First-principles data

bixbyite In2O3 (Ia-3), Si_In–Zn_In pair, charge +1, spin 1/2, on the In site with 6 O at a mean 2.19 Å and the In site with 6 O at a mean 2.19 Å, about C1 symmetry, nucleus: In with 6 O at 2.10 to 2.29 Å, 2.2 Å from the atom with the most spin by HSE06 hybrid DFT (remark: a lower, rearranged state exists; the isotropic part lacks core polarization) -> indium-115 isotropic HFC constant -77.5 MHz, ¹¹⁵In dipolar hyperfine coupling T (A∥ = A_iso + 2T) 0.84 MHz